Simulation summary

* ZnSn3O4 [P4mm]: r2SCAN+rVV10 volume 17.0 Å³ per atom
* Zr6SiP2 [P-62m]: BEEF-vdW volume 19.1 Å³ per atom
* ordered Cd0.75Zn0.25Se [C2/m]: DFT (r2SCAN) volume 22.2 Å³ per atom
* Tl2SeCl4Br2 [I4/mmm], (001) biaxial strain, ε = -1.5%: DFT (r2SCAN) volume 28.1 Å³ per atom
* Ru4Co2PtNi [Amm2]: PET-OMat-S (machine-learned potential) volume 13.0 Å³ per atom
* Ti6RuBi [Pm-3], pressure: 6 GPa: r2SCAN+SOC volume 16.3 Å³ per atom
* LiCd2GaSe3S [P1]: PET-OMat-S+D3(BJ) (machine-learned potential) volume 24.8 Å³ per atom
* InGa2Al3As6 [P3m1]: rSCAN volume 23.8 Å³ per atom
* CsHgN3O6 [R3]: hybrid DFT (HSE06) volume 15.9 Å³ per atom
* Li2CdGeSe2Te2 [Fmm2]: PET-OMAD-S (machine-learned potential) volume 27.0 Å³ per atom
* AgBC4P4 [P-43m]: DFT (r2SCAN) volume 27.3 Å³ per atom
* MgHf2Ni4Al [P-3m1]: DFT (PBEsol) volume 14.4 Å³ per atom
* CsBe4Sb3 [P4/mmm]: DFT (PBEsol) volume 22.7 Å³ per atom
* MoGa [R-3m]: DFT (r2SCAN) volume 15.4 Å³ per atom
* Ba2Ag2Pd2Sb3 [I-4m2]: PET-OMat-S (machine-learned potential) volume 28.0 Å³ per atom
* WMo2SiN2 [P4mm]: BEEF-vdW volume 12.0 Å³ per atom